DFT results

With PET-MAD-S 1.6+D3(BJ) (machine-learned potential), we obtain for orthorhombic AgInSTe (I2_12_12_1) (-1% axial strain in the [100] direction) a strain-induced change in total energy of 0.139 meV per atom and a uniaxial tensile stress (negative in compression) of -0.157 GPa. Calculations on orthorhombic ordered PbS0.2Te0.8 (Imm2) with LDA yield a calculated minimum direct band gap of 0.767 eV. Calculations on tetragonal BaNa4Y4 (I4/mmm) with PET-OMat-S (machine-learned potential) yield an E_form of 0.30 eV/atom. Calculations on orthorhombic BrIrSe (Pmmn) with HSE06+D3(BJ) (remark: doubtful: it includes the strain energy of another functional's geometry) yield an E_form of -0.47 eV/atom.